DFT results

[r²SCAN] Ti₃In [I4/mmm]: lattice parameter along the a axis = 4.053 angstrom, unit-cell parameter c = 8.779 angstrom, mass per unit volume = 5.951 g/cc, average nearest-neighbor distance ⟨dNN⟩ = 2.866 angstrom, closest atom–atom distance = 2.866 angstrom